Formula & Case & Theory & Remark & pre-modification mean ICOHP of the Pd-Pd back bonds that survive, at surface Pd that becomes bonded to 1 added F [eV] & Average back-bond ICOHP to Pd after surface modification (unbroken bonds, surface Pd with 1 added F) [eV] \\
\hline
clean Pd(111) surface after uptake of 22.9 F atoms/nm² & cell area 0.79 nm² & r2SCAN+rVV10 & a rebuilt layer, which a real surface needn't reach; from a provisional projection; r2SCAN+rVV10's magnetism here may be an artefact & -0.87 & -0.87 \\